Computed values

## bixbyite In2O3 (Ia-3), Al on In's site next to Mo on In's site, charge +2, spin 1/2, on the In site with 6 O at a mean 2.18 Å and the In site with 6 O at a mean 2.19 Å, about C1 symmetry, nucleus: In with 6 O at 2.15 to 2.42 Å, 3.43 Å from the atom with the most spin
PBEsol on HSE06 geometries results
quadrupole coupling eQVzz/h of ¹¹⁵In: 208 MHz
net spin on the atom (in its Voronoi cell): 0.002 electrons

## beta-Ga2O3 (C2/m), In on Ga's site next to S on O's site, charge +1, spin 1/2, on the O site with 3 Ga at a mean 1.91 Å and the Ga site with 6 O at a mean 2.00 Å, about C1 symmetry, nucleus: In with 5 O at 2.06 to 2.18 Å and 1 S at 2.53 Å, part of the defect, 2.53 Å from the atom with the most spin
PBEsol on HSE06 geometries results
remark: this charge is never the stable one
quadrupole coupling eQVzz/h of ¹¹⁵In: 101 MHz
net spin on the atom (in its Voronoi cell): 0.038 electrons

## indium gallium zinc oxide (No. 10), Tc-on-Ga substitution, Ga and Zn ordered in rows, charge 0, spin 2, about Cs symmetry, nucleus: In with 6 O at 2.14 to 2.22 Å, 3.64 Å from the atom with the most spin, mean of 2 alike
DD-PBE0 on HSE06 geometries results
quadrupole coupling eQVzz/h of ¹¹⁵In: 157 MHz
net spin on the atom (in its Voronoi cell): 0.005 electrons

## rutile tin(IV) oxide, pair made of an In-on-Sn substitution and a N-on-O substitution, charge +3, spin 1/2, about C1 symmetry, nucleus: In with 4 O at 1.97 to 2.23 Å and 1 N at 2.29 Å, part of the defect, 2.29 Å from the atom with the most spin
PBEsol on HSE06 geometries results
quadrupole coupling eQVzz/h of ¹¹⁵In: 293 MHz
net spin on the atom (in its Voronoi cell): 0.023 electrons

## monoclinic hafnium(IV) oxide (No. 14), pair made of an In-on-Hf substitution and a N-on-O substitution, charge +3, spin 1/2, on the O site with 3 Hf at a mean 2.08 Å, about C1 symmetry, nucleus: In with 6 O at 2.07 to 2.26 Å, part of the defect, 2.93 Å from the atom with the most spin
DD-PBE0 on HSE06 geometries results
quadrupole coupling eQVzz/h of ¹¹⁵In: 141 MHz
net spin on the atom (in its Voronoi cell): -0.001 electrons